{"formula": "AlCuNi", "sg": "P3m1, no. 156", "xc": "DFT (r2SCAN)", "energy of formation [eV/atom]": -0.22}
{"formula": "InBNSb", "sg": "R3m, no. 160", "xc": "revPBE+D3", "remark": "doubtful: it includes the strain energy of another functional's geometry", "energy of formation [eV/atom]": 0.12}
{"formula": "ordered W0.5Mo0.5S2", "sg": "Pm, no. 6", "xc": "r2SCAN+rVV10", "remark": "doubtful: it includes the strain energy of another functional's geometry", "energy of formation [eV/atom]": -1.01}
{"formula": "GeScSbSe2Te2", "sg": "I-4m2, no. 119", "xc": "DFT (PBE)", "energy of formation [eV/atom]": -0.51}
{"formula": "RbBrF6", "sg": "R-3, no. 148", "xc": "DFT (PBEsol)", "energy of formation [eV/atom]": -1.61}
{"formula": "Sn2ZrBa3O9", "sg": "P4/mmm, no. 123", "xc": "DFT (r2SCAN)", "energy of formation [eV/atom]": -2.85}
{"formula": "Mg2SiGeO6", "sg": "Cm", "xc": "vdW-DF-cx", "remark": "doubtful: it includes the strain energy of another functional's geometry", "energy of formation [eV/atom]": -2.44}
{"formula": "TaGe2", "sg": "I4/mmm, no. 139", "xc": "PET-OMAD-S (machine-learned potential)", "energy of formation [eV/atom]": -0.24}
{"formula": "ZnY2O4", "sg": "R3m, no. 160", "xc": "WC", "remark": "doubtful: it includes the strain energy of another functional's geometry", "energy of formation [eV/atom]": -2.85}
{"formula": "NiCo2Gd2Si5", "sg": "C2/c, no. 15", "xc": "PBE+U", "energy of formation [eV/atom]": -0.75}
{"formula": "YGaAl2N4", "sg": "C2/m", "xc": "PET-OMAD-S (machine-learned potential)", "energy of formation [eV/atom]": -1.07}
{"formula": "bixbyite In2O3", "measured": "formation enthalpy = -931.6 kJ/mol (298 K)", "xc": "SCAN", "remark": "doubtful: it includes the strain energy of another functional's geometry", "energy of formation [eV/atom]": -1.87}